r²SCAN gives Ag2MgSc2 (P4/mbm) an average QTAIM charge of Sc of 1.51 e, an average QTAIM charge of Mg of 1.19 e and an average QTAIM charge of Ag of -2.10 e.
r²SCAN+U gives Ba2O6PuSr (P21/c) an average QTAIM charge of Ba of 1.58 e, an average QTAIM charge of Sr of 1.60 e, an average QTAIM charge of Pu of 2.63 e and an average QTAIM charge of O of -1.23 e.
r²SCAN gives PbZr3O8 (I-42m) an average QTAIM charge of Pb of 2.19 e, an average QTAIM charge of Zr of 2.70 e and an average QTAIM charge of O of -1.29 e.
r²SCAN predicts that Zn11Zr3 (Immm) has an average QTAIM charge of Zr of 1.49 e and an average QTAIM charge of Zn of -0.41 e.
r²SCAN gives GeMoSi (P4/nmm) an average QTAIM charge of Mo of 0.37 e, an average QTAIM charge of Ge of -0.25 e and an average QTAIM charge of Si of -0.12 e.
r²SCAN+rVV10 predicts that CsKInCl3 (C2/m) has an average QTAIM charge of Cs of 0.86 e, an average QTAIM charge of K of 0.85 e, an average QTAIM charge of In of 0.68 e and an average QTAIM charge of Cl of -0.80 e.
r²SCAN+U gives Cs3F7Np (Cm) an average QTAIM charge of Cs of 0.93 e, an average QTAIM charge of Np of 2.81 e and an average QTAIM charge of F of -0.80 e.
r²SCAN+rVV10 gives C22H10N8PtS8 (P-1) an average QTAIM charge of Pt of 0.29 e, an average QTAIM charge of C of 0.25 e, an average QTAIM charge of N of -1.30 e, an average QTAIM charge of H of 0.07 e and an average QTAIM charge of S of 0.49 e.
r²SCAN+rVV10 predicts that I2N2Pb (C2/m) has an average QTAIM charge of Pb of 1.00 e, an average QTAIM charge of N of -0.01 e and an average QTAIM charge of I of -0.48 e.
r²SCAN+rVV10 gives Ba2Sb2Sn (Cmc21) an average QTAIM charge of Ba of 1.28 e, an average QTAIM charge of Sn of -0.07 e and an average QTAIM charge of Sb of -1.25 e.
r²SCAN predicts that Cu2Mg8Pt (C2/m) has an average QTAIM charge of Mg of 1.42 e, an average QTAIM charge of Pt of -4.45 e and an average QTAIM charge of Cu of -3.47 e.
r²SCAN+rVV10 predicts that CaYCuTe3 (Cmcm) has an average QTAIM charge of Ca of 1.49 e, an average QTAIM charge of Y of 1.84 e, an average QTAIM charge of Cu of 0.12 e and an average QTAIM charge of Te of -1.15 e.
r²SCAN gives NiSn2Y6 (P-62m) an average QTAIM charge of Y of 1.25 e, an average QTAIM charge of Ni of -2.88 e and an average QTAIM charge of Sn of -2.31 e.
r²SCAN predicts that AmLaO5RaZn (Fmmm) has an average QTAIM charge of Ra of 1.58 e, an average QTAIM charge of La of 2.07 e, an average QTAIM charge of Zn of 1.20 e, an average QTAIM charge of Am of 2.02 e and an average QTAIM charge of O of -1.37 e.
r²SCAN gives Pd2PtZn9 (P-1) an average QTAIM charge of Pd of -0.58 e, an average QTAIM charge of Pt of -0.99 e and an average QTAIM charge of Zn of 0.24 e.
r²SCAN+rVV10 predicts that Ra2MgSb2 (Ibam) has an average QTAIM charge of Ra of 1.33 e, an average QTAIM charge of Mg of 1.51 e and an average QTAIM charge of Sb of -2.08 e.
r²SCAN gives Ca4Ir2Ru (C2/m) an average QTAIM charge of Ca of 1.28 e, an average QTAIM charge of Ru of -1.45 e and an average QTAIM charge of Ir of -1.84 e.
r²SCAN gives Al4Cu2Sc5 (Pbam) an average QTAIM charge of Sc of 1.39 e, an average QTAIM charge of Cu of -1.75 e and an average QTAIM charge of Al of -0.87 e.
r²SCAN+rVV10 predicts that Br4CsPdTl (Pmmm) has an average QTAIM charge of Cs of 0.84 e, an average QTAIM charge of Tl of 0.71 e, an average QTAIM charge of Pd of 0.45 e and an average QTAIM charge of Br of -0.50 e.
r²SCAN+rVV10 predicts that C4H4ClN3 (Cmce) has an average QTAIM charge of C of 0.74 e, an average QTAIM charge of H of 0.29 e, an average QTAIM charge of N of -1.30 e and an average QTAIM charge of Cl of -0.25 e.
r²SCAN predicts that dirhodium phosphide (Fm-3m) has an average QTAIM charge of Rh of -0.04 e and an average QTAIM charge of P of 0.08 e.
r²SCAN gives AuPt2Zr (I4/mmm) an average QTAIM charge of Zr of 1.92 e, an average QTAIM charge of Pt of -0.71 e and an average QTAIM charge of Au of -0.50 e.
r²SCAN+U predicts that Ba3Cu2O9Ru (C2/m) has an average QTAIM charge of Ba of 1.61 e, an average QTAIM charge of Cu of 1.28 e, an average QTAIM charge of Ru of 2.29 e and an average QTAIM charge of O of -1.08 e.
r²SCAN gives Ag4Ba2GaIn3 (P-4m2) an average QTAIM charge of Ba of 1.29 e, an average QTAIM charge of Ag of -0.62 e, an average QTAIM charge of In of 0.01 e and an average QTAIM charge of Ga of -0.13 e.